Simulation summary

Q: What does HSE06 give for As2La4O4P2Pd3Pt [Fmm2]?
A: The calculated energy band gap is 0.00 eV.

Q: What does HSE06 give for BRh2Zn [Cmcm]?
A: The DOS near EF (about ±0.2 eV) is 0.265 states/eV per atom.

Task: estimate the HSE06 result for vanadium at the Ti position in MgO5Ti2 [C2/c] (1-in-12 replacement).
Answer: ΔE_sub 1.83 eV

Task: estimate the r2SCAN+SOC result for S_Se (8-fold site) in Pd3Se2 [Cmcm] (1-in-12 replacement) (remark: doubtful: it includes the strain energy of another functional's geometry).
Answer: ΔE_sub 0.21 eV

Task: estimate the GGA-PBEsol result for Ni4Ti3 [R-3].
Answer: DOS near EF (about ±0.4 eV) 0.883 states/eV per atom

Task: estimate the HISS result for Fe3Pt(100) [I4/mmm] (slab thickness = 5.5 Å).
Answer: calculated energy band gap 0.00 eV

Q: What does r²SCAN give for CuGaOS(001) [P2_1/c] (slab thickness = 14.7 Å)?
A: The ionization potential is 5.03 eV.

Q: What does HSE06 give for Au5InPd6(001) [Immm] (slab thickness = 12.5 Å)?
A: The DOS near EF (about ±0.2 eV) is 0.268 states/eV per atom.

Q: What does r²SCAN give for a neutral K vacancy in K2ZnTe2 [C2/c] (30-atom cell)?
A: The average outward breathing displacement of the defect's nearest neighbours is -0.001 Å and the greatest distance moved by any host atom is 0.155 Å.

Q: What does PET-OMat-S (machine-learned potential) give for Si_Ga (site 1 of 2) in GaMg3 [R-3m] (1-in-8 replacement)?
A: The ΔE_sub is 0.39 eV.

Q: What does HSE06 give for rubidium replacing potassium in hexagonal KCdCO3F [No. 188] (1 of 6 replaced) (remark: doubtful: it includes the strain energy of another functional's geometry)?
A: The ΔE_sub is 0.06 eV.

Q: What does r²SCAN give for CN3Nb3Ti(11-20) [R3m] (slab thickness = 6.2 Å)?
A: The DOS near EF (about ±0.2 eV) is 0.432 states/eV per atom.

Task: estimate the PET-OMat-S (machine-learned potential) result for SrCaIrAuIn4 [P1].
Answer: enthalpy of formation -0.49 eV/atom

Task: estimate the GGA-PBEsol result for CNNbTa [P3m1].
Answer: elastic stiffness constant C13 129.3 GPa, elastic stiffness constant C33 830.2 GPa, elastic stiffness constant C44 160.2 GPa, Poisson's ratio (Hill) 0.248, polycrystalline P-wave velocity 7.152 km s⁻¹ and S-wave velocity of the polycrystalline material 4.138 km s⁻¹

Task: estimate the GGA-PBEsol result for GeHg2P4Pb [I-4].
Answer: G_Hill 29.88 GPa, E_Hill 77.82 GPa, elastic stiffness constant C11 91.63 GPa, elastic stiffness constant C12 52.66 GPa, elastic stiffness constant C13 53.16 GPa and elastic stiffness constant C33 89.32 GPa

Q: What does GGA-PBEsol give for kingstonite (Rh3S4)?
A: The DOS near EF (about ±0.4 eV) is 0.277 states/eV per atom.

Task: estimate the vdW-DF3-opt1 result for Ba4Ca5 [I4/mmm].
Answer: DOS near EF (about ±0.4 eV) 1.610 states/eV per atom

Q: What does LDA give for a thin (110)-oriented layer of AuGaZr (~13 Å thick, outermost Ga replaced by In)?
A: The work function Φ is 3.99 eV.

Task: estimate the rev-vdW-DF2 result for TiW2 [I4/mmm] (remark: doubtful: it includes the strain energy of another functional's geometry).
Answer: enthalpy of formation -0.04 eV/atom

Task: estimate the LDA result for P_N (3-fold site) in Hf3N2O3 [Cmc2_1] (1-in-8 replacement) (remark: doubtful: it includes the strain energy of another functional's geometry).
Answer: ΔE_sub 3.52 eV

Q: What does LDA give for Sb substituting for Si in YAu2Si2 [I4/mmm] (1 in 10)?
A: The DOS near EF (about ±0.4 eV) is 0.246 states/eV per atom.

Task: estimate the r²SCAN result for Co2Ga3Mn(110) [P4/mmm] (slab thickness = 5.9 Å) (remark: doubtful).
Answer: work function Φ 4.68 eV

Task: estimate the HISS result for Fe4NiPt4(110) [I4/mmm] (slab thickness = 11.4 Å).
Answer: calculated energy band gap 0.00 eV

Q: What does HSE06 give for Pt3RhRu4(110) [P4mm] (slab thickness = 5.7 Å)?
A: The calculated energy band gap is 0.00 eV.

Task: estimate the SevenNet-0 (machine-learned potential) result for the (001) surface of orthorhombic TlO4Cl [Pnma] (7.5 Å film).
Answer: E_surf 0.04 J/m2

Task: estimate the HSE06 result for neutral V_Se (next to 2 Cd and 2 Zn) in Cd3HgSe6Zn2 [Cm] (36-atom supercell).
Answer: calculated width of the largest electronic gap close to EF 1.511 eV and calculated HOMO-LUMO energy gap ΔEHL 1.511 eV

Task: estimate the GGA-PBEsol result for Au5In4Ni [C2/m].
Answer: lowest q = 0 optical phonon frequency ν_opt (minus sign if imaginary) 33.71 cm-1

Q: What does GGA-PBEsol give for P_S (next to 4 Zn) in HgS2SeZn2 [R3m] (1-in-8 replacement)?
A: The calculated HOMO-LUMO energy gap ΔEHL is 0.000 eV.

Task: estimate the HISS result for Co3NiSi8 [P4/mmm].
Answer: DOS near EF (about ±0.4 eV) 0.198 states/eV per atom

Task: estimate the MACE-MPA-0 (machine-learned potential) result for Br4Cl2NiRb2(101) [I4/mmm] (slab thickness = 11.6 Å).
Answer: E_surf 0.08 J/m2

Task: estimate the GGA-PBEsol result for Ir_V in alpha-O8V2Zn3 (1-in-4 replacement).
Answer: calculated HOMO-LUMO energy gap ΔEHL 0.804 eV

Q: What does HSE06 give for Fe4Mn3(110) [C2/m] (slab thickness = 7.6 Å) (remark: doubtful: it includes the strain energy of another functional's geometry)?
A: The E_surf is 2.16 J/m2.